crystal  symmetry  case  theory  electron affinity (EA) [eV]
cubic barium calcium tungstate (Ba₂CaWO₆)  Fm3̄m  (1 1 0) surface plane, 8.9 Å thin film  DFT (PBEsol)  2.83
rhombohedral lithium azide (LiN₃)  R3̄m  (112̄0) surface plane, 9.7 Å thin film  r2SCAN meta-GGA  2.20
cubic BiCaCu(1 1 0)  F4̄3m  7.0 Å thin film  r2SCAN meta-GGA  3.43
AsO₅Ta  -  (100) surface slab, approximately 10 Å thick, indexed in the ordered unit cell, with S on the outermost O sites  r2SCAN meta-GGA  4.80